A nanosheet of PbSn3O4 (Pmm2) (1-layer slab) was studied in HSE06@PBE, where its computed smallest direct gap equals 3.592 eV. Within PBE, Pt9GaSn2 (P-3m1) (remark: doubtful: it includes the strain energy of another functional's geometry) is found to have a mixing energy relative to Pt3Ga and Pt3Sn in the Pm-3m structure of -2.155 meV per atom. The (101) face of L10 AuAg (12.0 Å thick film) was studied in PBEsol (remark: doubtful: it includes the strain energy of another functional's geometry), where its surface energy equals 1.03 J/m². A neutral aluminum-site vacancy in Ca4Al6O12S (I-43m) (46-atom simulation cell) was studied in PBE, where its average outward movement of the atoms coordinating the defect site equals 0.084 Å and its largest displacement of a host atom equals 0.561 Å. Neutral hydrogen in an interstitial position in CV2 (P-3m1) (C-rich chemical potentials, 27 atoms per supercell, biaxial ε_∥ = +2.25% in (0001)) was studied in PBEsol, where its defect formation enthalpy ΔH_f equals -0.81 eV. Within PBEsol, BAl3As4 (Amm2) is found to have a computed widest gap in the density of states around E_F of 0.390 eV and a computed HOMO-LUMO gap of 0.390 eV. hexagonal WO3 (P6/mmm) was studied in r2SCAN, where its ΔH_f equals -2.27 eV per atom. Measurements on WO3 (yellow, P21/c) find a formation enthalpy of -840 kJ/mol (298 K). Within PBEsol, the (11-20) face of ordered Ga0.5Al0.5N (P3m1) (7.9 Å thick film) is found to have a surface energy of 2.16 J/m².